Simulation summary

Crystal  Space group  Theory  Remark  Pugh's ductility index (B/G)  v_l [km/s]  Speed of sound (transverse waves) [km/s]  Average speed of sound [km/s]  Characteristic Debye temperature Θ [K]  Minimum lattice thermal conductivity [W m⁻¹ K⁻¹]
tetragonal Pd₉GaSn₂  I4mm  r²SCAN  metallic, and in good metals electrons carry most of the heat  3.48  4.56  2.08  2.34  280  0.78
rhombohedral Sc₄PdZn₂In  R3̄m  r²SCAN  metallic, and in good metals electrons carry most of the heat  2.10  5.00  2.70  3.01  334  0.80
tetragonal Sc₂MgPt₃  P4/mmm  r²SCAN  metallic, and in good metals electrons carry most of the heat  3.59  4.12  1.86  2.09  242  0.66
tetragonal Ta₉O₂₁(AsO₄)  I4̄  r²SCAN  -  2.22  6.41  3.40  3.80  476  1.3
Mn3NiIr12  P4/mmm  r²SCAN  metallic, and in good metals electrons carry most of the heat  1.73  5.22  2.98  3.31  411  1.1
rhombohedral Rb₃SnBr₆  R3̄  r²SCAN+rVV10  -  1.68  2.00  1.15  1.28  113  0.21
tetragonal CoPt₉Zn₂  P4/mmm  r²SCAN  metallic, and in good metals electrons carry most of the heat  2.90  4.37  2.13  2.39  291  0.80
tetragonal La₂AgBi  P4/mmm  r²SCAN+rVV10  metallic, and in good metals electrons carry most of the heat  2.61  3.22  1.62  1.82  174  0.37
monoclinic Mg₃Hf₂ZrN₆  C2/m  r²SCAN  -  1.39  7.17  4.35  4.80  638  1.8
monoclinic C₆H₁₂F₆O₈S₄Sr  C2/c  r²SCAN+rVV10  -  1.76  3.49  1.98  2.20  294  0.83
Mg2MnTa2O8  C2/c  r²SCAN+U  -  2.21  5.94  3.16  3.53  466  1.3
monoclinic La₇Pd₁₇P₁₂  C2/m  r²SCAN  metallic, and in good metals electrons carry most of the heat  2.69  4.93  2.46  2.76  314  0.80
MgAg6Au  P4/mmm  r²SCAN  metallic, and in good metals electrons carry most of the heat  3.48  3.67  1.67  1.88  217  0.58
monoclinic barium orthothiophosphate  P2₁/c  r²SCAN+rVV10  -  1.81  4.16  2.34  2.61  263  0.57
tetragonal Hf₄MnSb₂  I4/mcm  r²SCAN  metallic, and in good metals electrons carry most of the heat  1.63  3.85  2.24  2.48  263  0.59
Y2PTe  P63/mmc  r²SCAN+rVV10  metallic, and in good metals electrons carry most of the heat  1.51  5.27  3.12  3.46  349  0.74
orthorhombic TiTa₄W₃  Pmmm  r²SCAN  metallic, and in good metals electrons carry most of the heat  2.80  4.56  2.24  2.52  292  0.76
kukharenkoite Ba₂Ce(CO₃)₃F  -  r²SCAN+U  -  2.16  4.96  2.66  2.97  371  1.0
orthorhombic Al₂Se₂S  Imm2  r²SCAN+rVV10  -  1.56  4.46  2.62  2.91  301  0.65
tetragonal Nb₃S  I4̄2m  r²SCAN  metallic, and in good metals electrons carry most of the heat  2.28  6.29  3.31  3.70  435  1.1
tetragonal Ti₄Fe₅Al  P4/mmm  r²SCAN  metallic, and in good metals electrons carry most of the heat  1.75  7.37  4.19  4.66  599  1.6
orthorhombic V₂Fe₃Al₃  Immm  r²SCAN  metallic, and in good metals electrons carry most of the heat  1.34  6.60  4.04  4.46  567  1.5
cubic MgHfCoIr  F4̄3m  r²SCAN  metallic, and in good metals electrons carry most of the heat  2.17  4.52  2.42  2.70  323  0.84
hexagonal LaRh₃Ga₂  P6/mmm  r²SCAN  metallic, and in good metals electrons carry most of the heat  2.00  5.23  2.87  3.20  367  0.91
tetragonal VNi₅Al₄  P4/mmm  r²SCAN  metallic, and in good metals electrons carry most of the heat  2.50  6.58  3.36  3.77  492  1.4
Sr6Ga2N  Fm-3m  r²SCAN  metallic, and in good metals electrons carry most of the heat  1.49  3.58  2.13  2.36  219  0.43
orthorhombic Y₄PTe₃  Cmmm  r²SCAN+rVV10  metallic, and in good metals electrons carry most of the heat  1.71  4.64  2.66  2.95  291  0.61
trigonal BaLa₄Ti₄O₁₅  P3c1  r²SCAN  -  2.02  6.40  3.50  3.90  498  1.4
Ti3Nb2Sn  Cmmm  r²SCAN  metallic, and in good metals electrons carry most of the heat  2.40  5.49  2.84  3.18  362  0.91
Sr5O(AsO4)3  P63/m  r²SCAN  -  2.19  5.18  2.76  3.09  369  0.96
Y2AuGa3  Cm  r²SCAN  metallic, and in good metals electrons carry most of the heat  1.70  4.47  2.57  2.85  311  0.72
μ-Nb₆Fe₇  R3̄m  r²SCAN  metallic, and in good metals electrons carry most of the heat  1.92  5.95  3.29  3.67  448  1.2